Calculated properties

tetragonal LiIn4P3Te2 [I-4m2, No. 119] was studied in r2SCAN+rVV10, where its theoretical density equals 4.83 g/cm^3, its energy relative to competing phases equals 17 meV atom⁻¹ and its cohesive energy of the solid equals 3.28 eV atom⁻¹.
cubic Sn4AsSe3 [Pm-3m, No. 221] was studied in r2SCAN+rVV10, where its theoretical density equals 6.33 g/cm^3, its energy relative to competing phases equals 59 meV atom⁻¹, its cohesive energy of the solid equals 3.43 eV atom⁻¹ and its total DOS at the Fermi energy equals 0.38 per eV per atom.